Computed values

At the r²SCAN molecular dynamics level, a struck Al lattice atom in Al2O3 (corundum-type, single 27.1 eV recoil event in a cell of 190 atoms at 0 K, primary knock-on atom bonded to 6 O, launched ~3° off [0001] and 46° off the vector to a bonded neighbour, aimed to miss the Al atom 2.6 Å ahead by 0.1 Å) shows a displacement of the primary knock-on atom from its lattice site at 36.84 fs of 0.94 Å, a displacement of the primary knock-on atom from its lattice site at 55.76 fs of 0.42 Å, a displacement of the primary knock-on atom from its lattice site at 81.05 fs of 0.35 Å, a displacement of the primary knock-on atom from its lattice site at 120.96 fs of 0.31 Å, a displacement of the primary knock-on atom from its lattice site at 180.96 fs of 0.33 Å and a displacement of the primary knock-on atom from its lattice site at 270.96 fs of 0.07 Å. At the r2SCAN meta-GGA level, CaF2-type PtGa2 (remark: not checked against measurements) shows a total EPC strength λ of 0.692, a λ_tr of 0.666 and an ω_log of 8.70 meV.